Simulation summary

compound & case & functional & remark & ¹⁷O C_Q [MHz] & electric field gradient asymmetry parameter \\
\hline
InGaZnO₄ with an amorphous structure & O atom (bonded to 2 In, 1 Ga and 1 Zn; 3.07 Å from the defect) at an O vacancy holding two H (charge +2; as one H on metal and a hydroxyl; the missing O was bonded to 1 Ga and 3 Zn; nearest metals Zn at 1.8 Å, Zn at 1.9 Å, Zn at 2.7 Å, Ga at 3.1 Å and In at 3.4 Å) & r2SCAN meta-GGA & such values missed their lab check; a learned potential made the glass & -1.38 & 0.64 \\